We ran PBEsol on A-type Lu2O3 (P-3m1) (+1.5% biaxial strain in the (0001) plane, other dimensions held) and found that its min. optical phonon freq. at Γ (imag. as negative) is 98.13 1/cm. When tetragonal KCdSb (P4/nmm) (+2% equibiaxial strain in (001)) is calculated with WC, the min. optical phonon freq. at Γ (imag. as negative) is 42.47 1/cm. When rhombohedral YIn2AlO6 (R3) (with the lattice vectors of ScIn2AlO6) is calculated with PBEsol, the min. optical phonon freq. at Γ (imag. as negative) is 142.1 1/cm. When YGaAl2N4 (P-42m) is calculated with r2SCAN, the min. optical phonon freq. at Γ (imag. as negative) is 169.9 1/cm. We ran PBEsol on cubic perovskite strontium titanium trioxide (remark: doubtful) and found that its min. optical phonon freq. at Γ (imag. as negative) is -70.18 1/cm. When tetragonal K2TaNbO6 (P4/mmm) (-2.4% uniaxial deformation along [001]) is calculated with PET-OMat-S (machine-learned potential), the min. optical phonon freq. at Γ (imag. as negative) is -199.4 1/cm. When monoclinic TaTi3Si3Ge (Pm) is calculated with PET-OMAD-S (machine-learned potential), the min. optical phonon freq. at Γ (imag. as negative) is -34.56 1/cm. When orthorhombic SrBaZr2O6 (Amm2) is calculated with PBE, the min. optical phonon freq. at Γ (imag. as negative) is -25.77 1/cm, the average ε∞ is 4.714 and the orientationally averaged refractive index in the long-wavelength limit is 2.171.